| Crystal | Space group | Method | Computed energy band gap [eV] |
|---|---|---|---|
| Sb2GaN3 | Cm | DFT (LDA) | 0.70 |